Computed values

Crystal & Symmetry & Functional & Lowest optical phonon at the zone centre (negative if imaginary) [cm⁻¹] \\
\hline
MgCuP & P4/nmm, No. 129 & DFT-PBEsol & 124.8 \\